{"formula": "lone W adatom on Cl/Si(111) with every first-layer Si atom bearing one Cl", "xc": "r2SCAN+rVV10", "remark": "may depend on the cell and k-mesh", "nearest-neighbor Si distance at the saddle point of the minimum-barrier hop [Å]": 2.30, "hTS of the easiest hop (zero at the clean surface's outermost atom) [Å]": -1.12, "adatom local spin magnetic moment, magnitude, by Hirshfeld analysis at the saddle of the minimum-barrier hop [μB]": 1.81}